rev-vdW-DF2 predicts that Ge2 S1 Se1 (space group P2_1/m) has an orientationally averaged effective hole mass (harmonic average) of 0.482 m0.

PBE+D3(BJ) predicts that Ag1 I4 In1 (space group P2/m) has an orientationally averaged effective hole mass (harmonic average) of 0.826 m0, an arithmetic mean of the Voigt and Reuss shear moduli of 8.53 GPa, a Young's modulus E in the Hill approximation of 22.01 GPa and a Poisson's ratio νH in the Hill approximation of 0.290.

RPBE predicts that PtGeO3 (space group Cc) has an orientationally averaged effective hole mass (harmonic average) of 1.857 m0.

GLLB-SC predicts that Hf1 Se8 Zr3 (space group P-3m1) has an orientationally averaged effective hole mass (harmonic average) of 0.412 m0.

LDA gives α-zirconium nitride bromide an orientationally averaged effective hole mass (harmonic average) of 0.630 m0.

r²SCAN+D3(BJ) predicts that a nanosheet of rhombohedral bismuth selenide (2 layers) has an orientationally averaged effective hole mass (harmonic average) of 3.697 m0.

GLLB-SC predicts that Cd3 Se2 Te2 Zn1 (space group Amm2) has an orientationally averaged effective hole mass (harmonic average) of 0.205 m0.

PBEsol gives Sc3InAlN5 (space group Cm) an orientationally averaged effective hole mass (harmonic average) of 0.502 m0, an arithmetic mean of the Voigt and Reuss shear moduli of 141.1 GPa, a Young's modulus E in the Hill approximation of 346.5 GPa, a Poisson's ratio νH in the Hill approximation of 0.228 and a longitudinal wave speed cL in a polycrystal of 8.716 km s⁻¹.

PBEsol predicts that CsPbBrCl2 perovskite (space group P4/mmm) has an orientationally averaged effective hole mass (harmonic average) of 0.162 m0, an arithmetic mean of the Voigt and Reuss shear moduli of 9.55 GPa, a Young's modulus E in the Hill approximation of 25.29 GPa, a Γ-point frequency of the computational cell's topmost phonon branch of 125.9 cm-1, a Poisson's ratio νH in the Hill approximation of 0.324 and a longitudinal wave speed cL in a polycrystal of 2.893 km s⁻¹.

PBEsol predicts that a nanosheet of Cl6 Ni1 Ti1 (space group R3) (2 layers) (remark: doubtful) has an orientationally averaged effective hole mass (harmonic average) of 3.772 m0.

PBE+D3(BJ) predicts that a nanosheet of Pt1 S2 Se1 Sn1 Te1 (space group Pm) (1 layer) (remark: doubtful: the gap is so narrow that the bands may be inverted) has an orientationally averaged effective hole mass (harmonic average) of 0.264 m0.

RPBE gives In1 N4 Sc2 Y1 (space group I-4m2) an orientationally averaged effective hole mass (harmonic average) of 0.344 m0.

r²SCAN predicts that Cd1 Mg3 O4 (space group P3m1) has an orientationally averaged effective hole mass (harmonic average) of 1.277 m0.

PBEsol predicts that Mg5 Pb1 Se4 Te2 (space group Cm) (remark: doubtful) has an orientationally averaged effective hole mass (harmonic average) of 1.588 m0.

PBEsol gives Al1 In1 N2 (space group R3m) an orientationally averaged effective hole mass (harmonic average) of 0.334 m0 and a Γ-point frequency of the computational cell's topmost phonon branch of 714.4 cm-1.

rev-vdW-DF2 gives a nanosheet of Ge1 S2 Sn1 (space group Pmc2_1) (2 layers) an orientationally averaged effective hole mass (harmonic average) of 0.391 m0.